Computed values

We ran phonons alone in PBEsol, with the spins held in order, at 300 K on Mn2Co4GeSi in No. 123 and found that its resistivity due to electron-phonon scattering at 300 K is 11.80 μΩ cm and its electron MFP for e-ph scattering ℓ_e-ph(300 K) is 11.9 nm.

We ran full matrix elements in PBEsol, on HSE06's bands on chalcopyrite-type LiPN2 (carriers: holes) and found that its μ_h from full matrix elements is 52 cm² V⁻¹ s⁻¹.